{"compound": "monoclinic HfO2", "space_group": "P21/c", "system": "interstitial Ru, charge +2, spin 1, about Ci symmetry", "method": "hybrid DFT (HSE06)", "remark": "the ground state is unsure", "total spin population on the Hf atoms [electrons]": -0.01, "total spin population on the O atoms [electrons]": 0.37, "total spin population on the Ru atoms [electrons]": 1.64}
{"compound": "gas-phase reaction SiH3OCH(CH3)2 → CH3CHCH2 + SiH3OH", "method": "rev-vdW-DF2//PBE0-D3(BJ)", "remark": "not checked against measurements", "ΔH_rxn at 298 K [kJ/mol]": 61.4}
{"compound": "HfO2/SiO2 on Si(001)", "system": "Si atom (bonded to 1 O at 1.66 Å and 3 Si at 2.33 to 2.43 Å; 5.1 Å from the defect's centre; 0.5 Å into the Si from the Si/SiO2 interface at the channel's upper face) at interstitial H (charge +1; 0.9 Å into the Si from the Si/SiO2 interface at the channel's upper face) in a stack", "method": "r²SCAN ΔSCF on HSE06 geometries", "remark": "atoms' shifts narrowly missed their lab check; one small model of the interface; the frozen core made Si's shifts 12% too large in test molecules", "binding-energy shift of the Si 2p photoemission line from its mean position in the defect-free Si interior [eV]": 1.40}
{"compound": "dried amorphous SiO2, with strained, exposed Si and 1.4 free OH per nm²", "system": "surface O atom (bonded to Si, and to O of the adsorbate; 0.5 Å below the adsorbate-free surface's top heavy atom) beside adsorbed atomic O, coverage 0.69 per nm²", "method": "r²SCAN ΔSCF on r²SCAN+rVV10 geometries", "remark": "its lab check passed, but had no case like this; one small patch, and a learned potential made the glass; the surface is metastable, as it has a lower form; a bond of the surface opens; less sure, as electrons probably drifted into a level that the hole pulls down", "O 1s XPS peak position on a binding-energy scale zeroed at the adsorbate-free surface's vacuum level and calibrated with one measured line [eV]": 539.46, "ΔBE(O 1s) vs. the substrate peak [eV]": 1.30, "ΔBE_final(O 1s) vs. substrate peak [eV]": -0.29}
{"compound": "gas-phase reaction Hf(OMe)3(OtBu) → Hf(OH)(OMe)3 + Me2C=CH2", "method": "r²SCAN-D4//PBE0-D3(BJ)", "remark": "not checked against measurements", "ΔH‡ (298 K), one step [kJ/mol]": 229.3}
{"compound": "amorphous InGaZnO4 cooled from the melt at 270 K/ps", "system": "O atom (bonded to 1 In, 1 Ga and 2 Zn at 1.89 to 2.15 Å), defect-free, melt-quenched sample 7", "method": "LAK on r²SCAN geometries", "remark": "such values missed their lab check; a learned potential made the glass", "nuclear quadrupole coupling constant C_Q of ¹⁷O [MHz]": -3.13}
{"compound": "clean Cu(111)", "system": "F atom (bonded to Ta; F-Ta 1.88 Å; one of 4 alike) of intact adsorbed TaF5, surface concentration Γ = 1.14 nm⁻²", "method": "r²SCAN ΔSCF on r²SCAN+rVV10 geometries", "remark": "its lab check passed, but had no case like this", "F 1s XPS peak position on a Fermi-referenced binding-energy scale calibrated with one measured line [eV]": 684.82}
{"compound": "Ga2O3 (amorphous)", "system": "O atom (neighbours Ga at 1.90 Å (which has 4 O), Ga at 1.91 Å (4 O), Ga at 2.00 Å (5 O); 2.62 Å from the defect) at an O vacancy (charge +1; the missing O was bonded to 3 Ga; nearest metals Ga at 1.8 Å, Ga at 1.8 Å, Ga at 1.9 Å, Ga at 3.4 Å and Ga at 3.5 Å)", "method": "HSE06 on r²SCAN geometries", "remark": "not checked against measurements; a learned potential made the glass; this form is never the stable one in HSE06", "¹⁷O isotropic hyperfine coupling constant [MHz]": -72.0, "¹⁷O HFC tensor principal value of least magnitude [MHz]": -59.0, "intermediate-magnitude ¹⁷O A-tensor principal component [MHz]": -59.0, "principal ¹⁷O HFCC (largest in magnitude) [MHz]": -99.0}
{"compound": "Ru (ruthenium metal)", "space_group": "P6_3/mmc", "system": "phosphorus on a ruthenium site at an I1-type (0001) stacking fault", "method": "DFT (r2SCAN)", "Q_Bader(P), site nearest the fault plane [e]": -0.40, "nearest-neighbor distance of P on the site nearest the fault plane [Å]": 2.638, "Q_Bader(P), far from the fault [e]": -0.37, "distance between P and its closest neighboring atom, far from the fault [Å]": 2.597, "relaxation volume at a bulk-like site far from the fault plane [Å³]": -1.3}
{"compound": "P-doped Σ5 (001) twist grain boundary of bcc Mo", "system": "on Mo sites, solute coverage 2.01 atoms/nm²", "method": "LAK + Landauer transport", "remark": "the same calculation in r2SCAN missed its lab check on pure metals' clean boundaries; the solute changed the boundary's structure; may not be converged", "segregation-induced change in GB specific resistance [fΩ m²]": -0.020, "specific resistance [fΩ m²]": 1.17, "mean electron reflectance [%]": 58.2, "ballistic Landauer conductance per unit area [×10¹⁵ S/m²]": 0.4994}
{"compound": "organosilica glass (SiCOH) with Si:CH3 = 3:2 (model composition Si27C18O45H54)", "system": "reaction Si-CH3 + CH3OH → Si-OCH3 + CH4 of one molecule with one Si-CH3 bond, one representative site, d(Si–C) = 1.83 Å, attacked Si bound to 3 O + 1 C, leaving C to 3 H + 1 Si, ∠Si–C–X = 109°, 111°, 112°", "method": "r²SCAN+rVV10", "remark": "barely checked against measurements; the glass is a bond-switching model; probably about 0.2 eV too low, to judge by coupled cluster on molecules", "ETS (vs. free gas + empty glass) [eV]": 1.71, "activation energy Ea from the lowest-energy pre-reaction state at the bond [eV]": 2.16}
{"compound": "amorphous indium gallium zinc oxide with an atomic ratio of In:Ga:Zn = 1:1:4", "system": "Zn atom (bonded to 4 O at 1.88 to 2.08 Å), defect-free, melt-quenched sample 3", "method": "LAK on r²SCAN geometries", "remark": "such values missed their lab check; a learned potential made the glass", "QCC C_Q for Zn-67 [MHz]": -24.8}
{"compound": "gas-phase dissociation YH(OEt)2 → Y(OEt)2 + H", "method": "PBE0-D3(BJ)//ωB97X-D3(BJ)", "remark": "not checked against measurements", "bond cleavage energy at 0 K [eV]": 2.74}
{"compound": "amorphous Al2O3 with 7.2 OH per nm²", "system": "Mo(CO)6 adsorbed on a full inhibitor layer of 1,3-dimethylimidazol-2-ylidene (bound by IMe → IMe*; 0.9 per nm²), 1.11 nm² cell, gas at 10 Pa", "method": "transition-state theory on HSE06-D3(BJ)//r²SCAN+rVV10", "remark": "not checked against measurements; one patch of a glass that a learned potential made; the slab has a lower form; with estimated vibrations", "log₁₀ of the equilibrium fractional surface coverage of the undissociated molecule at 250 °C, reactions excluded": -4.4}
{"compound": "TaC (tantalum monocarbide)", "space_group": "Fm-3m", "system": "nickel diffusion via vacancies, substitutional on the Ta site, paired with V_Ta", "method": "optB86b-vdW on r²SCAN geometries", "remark": "not checked against measurements; a lower path may be missing; activation energies built on it missed their lab check", "barrier to long-range 3D migration [eV]": 3.85, "highest transition-state energy among the impurity hops, referenced to the ground-state impurity–vacancy complex [eV]": 0.50}
{"compound": "W(110) (bare) against a-Si3N4 terminated by NH2 at 4.3 per nm² and NH at 4.3 per nm²", "system": "initial uptake of bis(tert-butylimido)bis(dimethylamido)molybdenum after the inhibitor trimethoxy(propyl)silane (100 Pa; a full layer wherever it stays), precursor partial pressure 10 Pa", "method": "transition-state theory on r²SCAN+rVV10 (no better than guessing on published processes)", "remark": "this method missed its lab check on sticking probabilities; first steps on ideal surfaces, not a film's selectivity; one patch of a glass that a learned potential made; the limits are for a further step that takes 1 s or no time; the slab has a lower form; this approach missed its lab check on selectivity", "log10 uptake-rate ratio, W(110) over Si3N4, at 150 °C (lower bound)": -30.8, "upper bound on log10 of the uptake-rate ratio, W(110) to Si3N4, at 150 °C": -24.4}
{"compound": "tetragonal (P42/nmc) ZrO2 with In on 6.25% of the cation sites and compensating vacancies on 1.56% of the O sites", "system": "clamped to the polar phase's (111) plane at 0% biaxial strain, in its own lowest orientation, one quasi-random Zr30In2O63 cell", "method": "DFT (r2SCAN)", "remark": "the same calculation in r2SCAN+rVV10 missed its lab check", "mean static relative permittivity at constant strain": 54.7, "out-of-plane static permittivity at fixed strain, fourfold axis about 55° from the film normal": 55.5, "smallest principal component of the clamped static dielectric tensor": 19.0, "middle eigenvalue of the static dielectric tensor at fixed strain": 69.7, "largest principal static dielectric constant at fixed strain": 75.6}
{"compound": "interstitial H in amorphous In-Ga oxide (In:Ga = 2:1)", "system": "mean over sites", "method": "HSE06 (relaxed in HSE06) + transition-state theory with r²SCAN prefactors", "remark": "a learned potential made the glass; not checked against measurements; only 10 of 32 sites gave a value; in r2SCAN it would probably ionise first at some sites; a larger cell would probably lower r2SCAN's barrier at most sites", "log10 of the hop rate (s⁻¹) for the lowest-barrier jump of metal-bound H to form a hydroxyl, charge state -1, 100 °C": -2.4, "log10 of the hop rate (s⁻¹) for the lowest-barrier jump of metal-bound H to form a hydroxyl, charge state -1, 250 °C": 2.1, "log10 of the hop rate (s⁻¹) for the lowest-barrier jump of metal-bound H to form a hydroxyl, charge state -1, 400 °C": 4.7}
{"compound": "atomic zinc adsorbed as a layer on Ir(111)", "system": "surface cell area 1.03 nm²", "method": "r²SCAN+rVV10//rev-vdW-DF2", "remark": "not checked against measurements", "mean energy of adsorption per adsorbed species at 1.0 nm⁻² (more negative = stronger binding, zero = unbound) [eV]": -2.25, "mean energy of adsorption per adsorbed species at 15.5 nm⁻² (more negative = stronger binding, zero = unbound) [eV]": -2.58, "mean energy of adsorption per adsorbed species at 18.4 nm⁻² (more negative = stronger binding, zero = unbound) [eV]": -2.27}
{"compound": "As DB with three Ga back bonds near the HfO2/(110) GaAs interface", "system": "1.2 Å into the GaAs from interface 2, the lower (110) face of GaAs against HfO2, total charge 0, reaction: As• + H2 → As-H + H", "method": "DFT (r2SCAN)", "remark": "one path at one site in one model; the released atom ends up bonded, not free; only H's modes are counted; not checked against measurements", "ZPE(TS) − ZPE(initial state), H isotope [eV]": -0.101, "ΔE_ZPE‡ (forward, D) [eV]": -0.072, "zero-point energy correction to the reverse barrier for hydrogen [eV]": -0.121, "zero-point vibrational energy correction to the reverse activation barrier, deuterium isotope [eV]": -0.086, "ZPE correction to ΔE_rxn with ordinary hydrogen (protium) [eV]": 0.020, "reaction ZPE change, products minus reactants, with D [eV]": 0.014}
{"compound": "CoCp2 adsorbed on amorphous Si3N4 with 4.3 NH2 and 4.3 NH per nm²", "system": "not dissociated, surface concentration 0.86E14 cm-2", "method": "RPBE-D3//r²SCAN+rVV10", "remark": "not checked against measurements; one small patch, and a learned potential made the glass; the surface is metastable, as it has a lower form", "binding energy to the surface (negative if bound) [eV]": -0.74}
{"compound": "SiBr3Cl on Si-terminated tetragonal WSi2(112)", "method": "detailed balance with unit sticking on optB88-vdW//rev-vdW-DF2", "remark": "the same calculation in rev-vdW-DF2 missed its lab check on binding energies", "log10(k_des/s⁻¹) at 200 °C": 10.8, "log10(k_des/s⁻¹) at 300 °C": 11.8, "log10(k_des/s⁻¹) at 400 °C": 12.5}
{"compound": "BaPt5", "space_group": "P6/mmm", "system": "r2SCAN structure", "method": "hybrid DFT (HSE06)", "(ρ₀λ)_a, constant mean free path [×10⁻¹⁶ Ω m²]": 17.6, "c-axis ρ₀λ figure of merit in the constant-mean-free-path approximation [×10⁻¹⁶ Ω m²]": 9.97, "ratio λ/⟨σ⟩ of mean free path to direction-averaged conductivity (constant λ) [×10⁻¹⁶ Ω m²]": 14.0}
{"compound": "amorphous indium gallium zinc oxide with an atomic ratio of In:Ga:Zn = 2:1:3", "system": "O atom (bonded to 3 In and 1 Zn; 3.16 Å from the defect) at an O vacancy (charge +2; the missing O was bonded to 1 In and 2 Zn; nearest metals Zn at 2.2 Å, Zn at 2.3 Å, In at 2.4 Å, Zn at 3.1 Å and In at 3.1 Å)", "method": "DFT (r2SCAN)", "remark": "such values missed their lab check; a learned potential made the glass", "nuclear quadrupole coupling constant C_Q of ¹⁷O [MHz]": 4.69, "quadrupole asymmetry parameter η": 0.49}
{"compound": "bare W(110)", "system": "surface W atom (bonded to 10 W, and to Si and C of the adsorbate; 0.1 Å above the adsorbate-free surface's top heavy atom) beside the adsorbed product of the step SiMe3* → SiMe2* + Me* (earlier: SiMe3(NMe2) dissociates at its bond to NMe2), coverage 0.88 per nm²", "method": "r²SCAN ΔSCF on r²SCAN+rVV10 geometries", "remark": "its lab check passed, but had no case like this; the product may have lower forms", "W 4f7/2 XPS peak position on a Fermi-referenced binding-energy scale calibrated with one measured line [eV]": 31.25, "ΔBE(W 4f7/2) vs. the substrate peak [eV]": -0.14, "initial-state contribution to the W 4f7/2 core-level shift relative to the substrate peak [eV]": 0.02, "ΔBE_final(W 4f7/2) vs. substrate peak [eV]": -0.16}
{"compound": "hexagonal lanthana", "space_group": "P-3m1", "system": "carbon substituting for lanthanum, charge +1, on the O site with 4 La at 2.37 to 2.45 Å, atom: O with 1 C at 1.31 Å and 3 La at 2.68 to 2.98 Å, 1.3 Å from the defect", "method": "r²SCAN ΔSCF", "remark": "such values missed their lab check", "oxygen 1s core-electron binding energy minus its value at the same site in the defect-free lattice [eV]": 2.51, "O 1s binding energy minus its site-averaged value in the defect-free lattice [eV]": 2.64, "initial-state component of the oxygen 1s XPS chemical shift, referenced to the same crystallographic site in the defect-free host [eV]": 1.55, "ΔEB(O 1s) due to final-state effects (vs. the same site in the pristine host) [eV]": 0.96}
{"compound": "ScAl7N8", "space_group": "Cm", "system": "B on N's site, an ordered alloy, on the 2a site with 4 Al neighbours at a mean 1.94 Å", "method": "hybrid DFT (HSE06)", "d_min(B–N), q = +4 [Å]": 1.48, "distance of the B atom from the lattice site, charge +4 [Å]": 1.89, "d_min(B–Al), q = +1 [Å]": 2.18, "distance of the B atom from the lattice site, charge +1 [Å]": 0.03, "d_min(B–Al), q = 0 [Å]": 2.11, "distance of the B atom from the lattice site, charge 0 [Å]": 0.04}
{"compound": "H⁻ + SnH(PH3)⁺ ion-pair channel of gas-phase SnH2(PH3) under electron impact", "method": "ωB97M-V//ωB97X-D3(BJ)", "remark": "not checked against measurements", "thermochemical threshold at 0 K [eV]": 8.31}
{"compound": "antipolar Pbca Hf0.5Zr0.5O2 (100) slab in vacuum (6 cation layers)", "system": "orientation given in the axes of a 10.0 × 5.2 × 5.1 Å cell, Hf planes alternating with Zr planes, 4 H2O per surface, in-plane cell area 27 Å²", "method": "r²SCAN+rVV10", "remark": "not checked against measurements", "mean metal–ligand bond distance ⟨d⟩ in metal layer 1 numbered from the surface and averaged over the two faces [Å]": 2.131, "mean metal–ligand bond distance ⟨d⟩ in metal layer 2 numbered from the surface and averaged over the two faces [Å]": 2.142, "mean metal–ligand bond distance ⟨d⟩ in metal layer 3 numbered from the surface and averaged over the two faces [Å]": 2.141}
{"compound": "the gas-phase reaction AlMe2(StBu) → AlMe2(SH) + Me2C=CH2", "method": "PBE0-D3(BJ)", "imaginary frequency of the transition state (absolute value) [cm⁻¹]": 918, "TS C-H bond distance (cleaving bond) [Å]": 1.213, "TS S-C bond distance (cleaving bond) [Å]": 2.876, "dTS(S-H), forming bond [Å]": 1.917}
{"compound": "ligand-exchange reaction NbF5 + Al(N(CH3)2)3 → Nb(N(CH3)2)F4 + Al(N(CH3)2)2F in the gas phase", "method": "ωB97X-D3(BJ)", "ΔSr(T = 298 K, P = 1 bar) [J/(mol K)]": 37.0, "zero-point energy correction to the reaction enthalpy [kJ/mol]": -0.1}
{"compound": "amorphous indium gallium zinc oxide with an atomic ratio of In:Ga:Zn = 1:1:2", "system": "In atom (bonded to 5 O at 2.05 to 2.19 Å), defect-free, melt-quenched sample 3", "method": "r²SCAN with semicore states", "remark": "such values missed their lab check, which had only other elements; a learned potential made the glass", "C_Q (e²qQ/h) of ¹¹⁵In [MHz]": 287}